A (101)-oriented surface of Mg2HfZn3 (P4/mmm, tetragonal) (12.0 Å film) was studied in HSE06, where its density of states N(E) averaged over approximately EF ± 0.2 eV equals 0.435 states/eV per atom.
Within r2SCAN, a (100)-oriented surface of LaRh2P2 (I4/mmm, tetragonal) (8.3 Å film) is found to have a density of states N(E) averaged over approximately EF ± 0.2 eV of 0.551 states/eV per atom.
Within r2SCAN, a (001)-oriented surface of BaIn4Bi2 (P42/mnm, tetragonal) (8.0 Å film) is found to have a density of states N(E) averaged over approximately EF ± 0.2 eV of 0.353 states/eV per atom.
Within HSE06, a (10-10)-oriented surface of ZrAuIn (P-62m, hexagonal) (18.7 Å film) is found to have a density of states N(E) averaged over approximately EF ± 0.2 eV of 0.462 states/eV per atom.
A (0001)-oriented surface of IrCu2 (P-3m1, trigonal) (6.3 Å film) was studied in r2SCAN-L, where its density of states N(E) averaged over approximately EF ± 0.2 eV equals 0.934 states/eV per atom.
Within r2SCAN, a slab cut parallel to the (110) plane of Sc2CoGa (about 9 Å thick) (remark: not the ground state) is found to have a density of states N(E) averaged over approximately EF ± 0.2 eV of 0.603 states/eV per atom, a spin polarisation in the vicinity of the Fermi level of -42.57 % and a largest on-site spin moment of 1.396 Bohr magnetons.
Y3NiAl3Ge2 (P-62m, hexagonal) was studied in HSE06, where its density of states N(E) averaged over approximately EF ± 0.2 eV equals 0.404 states/eV per atom.
Y3RuGa3Ge2 (P-62m) was studied in PBEsol, where its density of states N(E) averaged over approximately EF ± 0.2 eV equals 0.371 states/eV per atom, its polycrystalline shear modulus in the Voigt-Reuss-Hill approximation equals 62.02 GPa, its Young's modulus (Voigt–Reuss–Hill average) equals 153.8 GPa, its elastic constant C11 equals 155.9 GPa, its elastic constant C12 equals 49.92 GPa and its elastic constant C13 equals 75.59 GPa.